Computed values

Q: What does rev-vdW-DF2 give for Ni(Me-amd) adsorbed on Al/Ni-terminated NiAl(110) (Me-amd: N,N'-dimethylacetamidinate)?
A: The net Bader charge on the adsorbate is -1.01 e, the work function change on adsorption (one adsorbate per 0.94 nm²) is -1.39 eV and the highest harmonic wavenumber of the adsorbate is 3064 cm-1.

Q: What does PBEsol ΔSCF on r2SCAN+rVV10 geometries give for an N atom (in C12H33N4Ti; bonded to 2 C and Ti; N-C 1.45 to 1.46 Å, N-Ti 1.98 Å) of reacted Ti(NEtMe)4 (turned into C12H33N4Ti (with H from the slab, on O)) on α-cristobalite SiO2(101) with 4.9 single silanols per nm² (coverage 0.61 per nm²) (remark: not checked against measurements; other products may be lower)?
A: The core-level N 1s binding-energy shift (relative to N bonded to 2 C and Ti in gaseous Ti(NEtMe)4) is -0.06 eV.